Simulation summary

With r²SCAN, we obtain for monoclinic Cu₆Ni₅Rh (P2/m) (remark: doubtful) a ΔHf of 0.09 eV atom⁻¹.
Calculations on Ca2Sn2Se3S (I4/mmm) with GGA-PBEsol yield a ΔHf of -1.26 eV atom⁻¹.
With GGA-PBEsol, we obtain for tetragonal Ga₂CaSiN₄ (I-42m) a ΔHf of -0.87 eV atom⁻¹.
Calculations on monoclinic Sn₂V₂S₃Se₅ (Cm) with rVV10 yield a ΔHf of -0.54 eV atom⁻¹.
With r2SCAN+rVV10, we obtain for a sheet of Zr2SSe3 (Pmn21) (1 layer) a ΔHf of -1.57 eV atom⁻¹.
With HSE06+D3(BJ), we obtain for a two-dimensional structure of monoclinic TaZr₄S₁₀ (C2/m) (1 layer) (remark: doubtful: it includes the strain energy of another functional's geometry) a ΔHf of -1.56 eV atom⁻¹.
Calculations on a sheet of HfTe (P4/nmm) (1 layer) with PET-OMAD-S (machine-learned potential) (remark: doubtful: it includes the strain energy of another functional's geometry) yield a ΔHf of -0.76 eV atom⁻¹.
With optPBE-vdW, we obtain for tetragonal GaB₄As₄Sb (I-4) (remark: doubtful: it includes the strain energy of another functional's geometry) a ΔHf of 0.09 eV atom⁻¹.
With optB86b-vdW, we obtain for tetragonal Rh₈V (I4/mmm) (remark: doubtful: it includes the strain energy of another functional's geometry) a ΔHf of -0.18 eV atom⁻¹.
With GGA-PBEsol, we obtain for Mg2PbMnO6 (R3) a ΔHf of -1.92 eV atom⁻¹.
Calculations on Ag2Cu7Al3 (Imm2) with r²SCAN yield a ΔHf of -0.11 eV atom⁻¹.
Calculations on orthorhombic Cd₂BeO₃ (Cmc2₁) with r²SCAN yield a ΔHf of -1.75 eV atom⁻¹.
Calculations on orthorhombic PdK₂S₂ (Pbam) with r²SCAN yield a ΔHf of -1.07 eV atom⁻¹.
With GAM, we obtain for In8Sn3 (C2/m) (remark: doubtful: it includes the strain energy of another functional's geometry) a ΔHf of -0.01 eV atom⁻¹.
Calculations on monoclinic In₂Ag₂TeS₃ (C2) with GGA-PBEsol yield a ΔHf of -0.36 eV atom⁻¹.
Calculations on monoclinic Bi₃SbSe₆ (P2₁/m) with r²SCAN (remark: doubtful: it includes the strain energy of another functional's geometry) yield a ΔHf of -0.36 eV atom⁻¹.
Calculations on hexagonal SnPdSc (P-62m) with r²SCAN yield a ΔHf of -0.89 eV atom⁻¹.
With PET-OMat-S (machine-learned potential), we obtain for orthorhombic ordered CdSe₀.₂Te₀.₈ (Imm2) a ΔHf of -0.49 eV atom⁻¹.
Calculations on tetragonal In₄Pd₅Zr (P4/mmm) with GGA-PBEsol yield a ΔHf of -0.56 eV atom⁻¹.
With r2SCAN+D3(BJ)-ATM, we obtain for rhombohedral Cu₅Ag₂ (R-3m) a ΔHf of 0.12 eV atom⁻¹.
With r²SCAN, we obtain for tetragonal NiRu₄Zr₅ (P4/mmm) a ΔHf of -0.64 eV atom⁻¹.
With GGA-PBEsol, we obtain for orthorhombic Ta₂PbCdO₇ (Imma) a ΔHf of -2.35 eV atom⁻¹.
With r2SCAN-L, we obtain for Y2Pt2Pd4B (I4/mmm) (remark: doubtful: it includes the strain energy of another functional's geometry) a ΔHf of -0.89 eV atom⁻¹.
With GGA-PBEsol, we obtain for RbAu2PSe4 (I222) a ΔHf of -0.32 eV atom⁻¹.
With LAK, we obtain for Pt3TeS5 (Cm) (remark: doubtful: it includes the strain energy of another functional's geometry) a ΔHf of -0.42 eV atom⁻¹.
With HSE, we obtain for tetragonal AlCu₂Zr₅ (I4/mmm) (remark: doubtful: it includes the strain energy of another functional's geometry) a ΔHf of -0.18 eV atom⁻¹.
With HSE, we obtain for triclinic Sr₄Ba₂Te₅S (P-1) a ΔHf of -2.01 eV atom⁻¹.
Calculations on rhombohedral Nb₃N₂ (R-3c) with GGA-PBEsol yield a ΔHf of -1.16 eV atom⁻¹.
With PET-OMAD-S (machine-learned potential), we obtain for HfZrTi2As2 (I4mm) a ΔHf of -1.01 eV atom⁻¹.
With r²SCAN, we obtain for cubic GaCuNiRh (F-43m) a ΔHf of -0.34 eV atom⁻¹.
Calculations on trigonal triuranium octoxide (P-31m) with SevenNet-l3i5 (machine-learned potential) yield a ΔHf of -2.95 eV atom⁻¹. Experimentally, U3O8 (Amm2) has a formation enthalpy of -854 kcal/mol (298 K).
With GGA-PBEsol, we obtain for trigonal Bi₂Ba₃ (P-3m1) a ΔHf of -0.95 eV atom⁻¹.